wurtzite Al0.67Sc0.33N doped with O (6.25% of anion sites), charge-compensated by cation vacancies (2.08% of cation sites) (zero external stress, random alloy modelled by one Al31Sc16N45O3 SQS) was studied in r2SCAN+rVV10 (remark: this method missed its lab check), where its basal-plane high-frequency permittivity ε∞,11, 3 ∥ c equals 4.85 and its electronic contribution-only relative permittivity ε∞,33, 3 ∥ c equals 5.02.

Li and Si co-doped wurtzite GaN (2.08% and 4.17% of cation sites, respectively) (zero external stress, random alloy modelled by one Ga45Si2LiN48 SQS) was studied in hybrid DFT (HSE06) (remark: the same calculation in r2SCAN+rVV10 missed its lab check), where its basal-plane high-frequency permittivity ε∞,11, 3 ∥ c equals 5.03 and its electronic contribution-only relative permittivity ε∞,33, 3 ∥ c equals 5.17.